DFT results

Rb₂HfCl₂I₄ (C2/m, #12) by r²SCAN → crystal density 4.434 g/cm³, ⟨d_NN⟩ 2.858 angstrom, unit-cell edge length a 13.04 angstrom, b lattice parameter 8.188 angstrom, cell length c 6.591 angstrom, conventional unit cell angle β 98.98 degrees
Pd₇Zn (Fm3̄m, #225) by r²SCAN → crystal density 11.43 g/cm³, ⟨d_NN⟩ 2.750 angstrom, unit-cell edge length a 7.779 angstrom, ⟨d⟩ from the Pd site to its 12 NNs 2.750 angstrom